DFT results

We ran rev-vdW-DF2//r2SCAN+rVV10 on the reaction H* + H* → H2(g) (recombinative desorption) at neighbouring atoms of two dimers in one row (Si-H and Si-H) on otherwise clean Si(001)-(2×1) with one Sb substituent in the nearest equivalent top site unbonded to the site (2.36 nm² surface cell) (remark: not checked against measurements; a bare dimer is flat rather than buckled in some state; includes a rearrangement after desorption) and found that its energy of desorption of the gaseous product is -0.41 eV. We ran PBEsol + non-self-consistent spin-orbit coupling on rescaled r2SCAN geometries on an isolated [100] wire in vacuum, 0.64 nm in diameter, of Rh in #225 (longitudinal transport at 300 K, 9 atoms per period) (remark: not checked against measurements; functionals differ widely on its moments; very sensitive to the Fermi level) and found that its ballistic conductance G_b with E_F shifted by -0.2 eV is 4.61 G₀, its ballistic conductance G_b with E_F shifted by -0.1 eV is 4.30 G₀, its ballistic conductance G_b with E_F shifted by +0.1 eV is 3.05 G₀ and its ballistic conductance G_b with E_F shifted by +0.2 eV is 4.23 G₀. When a zirconium-for-antimony substitution (Zr_Sb) in rhombohedral Sb₂Te₃ is calculated with DD-RSH-CAM (remark: a further charge may be stable; this method missed its lab check), the maximum stable charge state, q_max is 1 e and the lowest charge state that is stable is 0.00 e. We ran ωB97M-V/SMD//B3LYP-D4 with 12 explicit outer waters on the reaction [Co(H₂O)₆]²⁺ + SO₃²⁻ ⇌ [Co(SO₃)(H₂O)₅] + H₂O in aqueous solution (ligand, in any protonation state: sulfite) (remark: this method missed its lab check; the method's mean absolute error on like measurements is 1.8 log units) and found that its log10 of the complex formation constant at 25 °C is 5.6 and its standard reaction Gibbs energy at 25 °C is -31.8 kJ/mol.